V2Ir3Pt (Cmmm) | DFT-r2SCAN | unscreened plasma energy of free electrons: 4.55 eV | least unscreened plasma energy over polarisations: 4.18 eV | sunlight absorbed by an opaque piece: 33 % | daylight through a 10 nm film: 9 % | width of hyperbolic range: 0.00 eV | mean interband ε2 from 800 to 2500 nm: 60
ScRhAgAu (Pmmm) | DFT-r2SCAN | interband ε2 (3 eV): 18 | interband ε2 (5 eV): 5.9
Nb₂Ni₉Pd (P4/mmm) | DFT-r2SCAN | formation energy: -0.15 eV/atom
PbTcO4Cl (Pmn21) | DFT-r2SCAN | electrons per atom (filled shells, O 2p): 4.6 | band centre from the valence band top (filled shells, O 2p): -2.51 eV | electrons per atom (filled shells, Cl 3p): 5.5 | band centre from the valence band top (filled shells, Cl 3p): -1.00 eV
Ba2MgIn4Al3 (P-4m2) | DFT-r2SCAN (remark: metallic, and in good metals electrons carry most of the heat) | bulk over shear modulus: 1.47 | longitudinal sound speed: 4.10 km/s | transverse sound speed: 2.45 km/s | mean sound speed: 2.71 km/s | Debye temperature: 269 K | minimum lattice thermal conductivity: 0.55 W/(m K)
α-beryllium iodide | r²SCAN+rVV10 | nearest neighbours (Be–I): 2.42 Å
LaAg₂CuF₈ (P1̄) | DFT-HSE06 | computed gap of one spin: 4.55 eV
AuGa (Pnma) | DFT-r2SCAN | states at the Fermi level: 0.24 per eV per atom